First-principles data

Cs3AgMoWO8 in P3m1, constrained to the Cs3NaMoWO8 lattice; HSE06+BSE; exciton binding energy (lowest direct state) 1.974 eV; RI at 589 nm (incl. excitons) 1.842
Ca2SF2 in P-3m1; SCAN+rVV10; volume 17.1 Å^3/atom
SiTe2 in C2/c; rVV10 (remark: doubtful: it relaxed to a cell whose proportions differ from the given one's by over 8%); calculated VBM–CBM gap 0.03 eV
rocksalt strontia, +2.25% strain along [001], no Poisson relaxation; DFT-LDA; strain-induced change in total energy 4.968 meV atom⁻¹; applied uniaxial stress (σ > 0 for tension) 4.118 GPa